Compound & Symmetry & System & Theory & Remark & Result & observed \\
\hline
ordered CaAl$_{0.5}$Ga$_{3.5}$ & C222 & - & PBEsol & - & density of states within about 0.4 eV of the Fermi level 0.260 states/eV per atom; highest zone-centre vibration of the computed cell 281.4 cm⁻¹; energy of mixing from CaAl4 and CaGa4 in the I4/mmm structure -14.16 meV/atom & - \\
ZnSe & R3m & (11-20) surface, 8.0 Å film & HSEsol & doubtful: it includes the strain energy of another functional's geometry & surface energy 0.39 J/m² & ZnSe (F-43m): surface energy = 0.6 J/m² ((110) face, fracture energy, fracture experiments) \\
SnSi3Ge4 & Fmm2 & - & GFN1-xTB (tight binding) & - & computed gap between filled and empty levels 0.189 eV & - \\
Sc$_5$Pt$_4$Zn & P4/mmm & (110) slab, 9.4 Å film & r2SCAN & - & surface energy 1.33 J/m² & - \\
InSiO$_3$ & P$\bar{3}$1m & (11$\bar{2}$0) slab, 7.1 Å film & HSE06 & - & electron affinity 4.20 eV & - \\
ScZr3Ru4 & R-3m & - & MACE-MPA-0 (machine-learned potential) & - & bulk modulus 179 GPa & - \\
PdCuZn$_2$ & Fm$\bar{3}$m & neutral Pd on the Zn site (PdZn), 32-atom cell & PBEsol & - & density of states within about 0.4 eV of the Fermi level 0.336 states/eV per atom & - \\
Ca$_2$Pd$_3$Bi & R$\bar{3}$m & neutral H at an interstitial site (H$_{\mathrm{i}}$), 24-atom cell & HSE12s & - & density of states within about 0.4 eV of the Fermi level 0.350 states/eV per atom & - \\
Hf$_7$TiC$_6$N$_2$ & Cm & B replacing N (BN) (site 2 of 2), 1 in 4 & OFR2 & - & density of states within about 0.4 eV of the Fermi level 0.152 states/eV per atom & - \\
CaBi$_2$O$_4$ & C2/m & (001) slab, 12.2 Å film & r²SCAN+D3(BJ)-ATM & - & ionization potential 5.80 eV & - \\
delafossite silver indium oxide & R$\bar{3}$m & Sc replacing In (ScIn), 1 in 7 & r2SCAN & - & computed widest gap near the Fermi level 1.058 eV; computed gap between filled and empty levels 1.058 eV & undoped AgInO2 (α, delafossite, R-3m): band gap = 1.9 eV \\
InAl$_2$ & P$\bar{3}$m1 & (11$\bar{2}$0) slab, 7.5 Å film & WC & doubtful & density of states within about 0.2 eV of the Fermi level 0.444 states/eV per atom & - \\
Fr$_4$Na$_3$AgS$_4$ & C2/m & - & r2SCAN & - & mean distance from Ag to its 2 nearest neighbours 2.369 Å; mean distance from Na to its 2 nearest neighbours 2.617 Å & - \\
antiperovskite Ba$_3$SnO & Pm$\bar{3}$m & Cl replacing O (ClO), 1 in 8 & GAM & doubtful: it includes the strain energy of another functional's geometry & substitution energy 1.34 eV & - \\
ilmenite nickel titanium oxide & - & Sn replacing Ni (SnNi), 12.5% Sn & EV93 & not the ground state & net spin moment of the cell 11.99 μB; largest spin moment on one atom 1.474 μB & - \\
Pt$_4$Cu$_5$Al & P$\bar{1}$ & (001) slab, 11.5 Å film & HSEsol & - & density of states within about 0.2 eV of the Fermi level 0.253 states/eV per atom & - \\